DFT results

Experiment gives HfO2 (phase not stated) a smallest direct gap of 5.9 eV. With B3LYP, we obtain for t-hafnia a calculated minimum direct band gap of 6.738 eV.
With PBEsol, we obtain for YCr₅Fe₇ (space group Imm2, no. 44) (-1% equibiaxial strain in (001)) a magnetic moment of 0.49 μB per atom.
Calculations on Y3InGa2N6 (space group P3m1) with PBEsol yield a calculated band gap of 0.93 eV.
Calculations on HgZnTe₂ (space group P3m1, no. 156) with PBE+D3(BJ) yield a V/N of 31.6 Å³ per atom.